Calculated properties

r²SCAN+rVV10 shifted to the HSE06 gap predicts that trigonal ordered Mg₀.₅Hg₀.₅Te in P3m1 has a calculated absorption onset energy minus bandgap of 0.07 eV, a photon energy at which the direct absorption coefficient reaches 10 μm⁻¹ of 1.98 eV, a direct absorption coefficient at 589 nm of 16 per μm and an ideal solar cell efficiency η (thickness L = 0.5 μm, direct absorption) of 29.5 %.

r²SCAN+rVV10 shifted to the HSE06 gap gives SrCaCdAs2 in Cmc21 a calculated absorption onset energy minus bandgap of 0.13 eV, a photon energy at which the direct absorption coefficient reaches 10 μm⁻¹ of 2.33 eV, a direct absorption coefficient at 589 nm of 4.7 per μm and an ideal solar cell efficiency η (thickness L = 0.5 μm, direct absorption) of 28.5 %.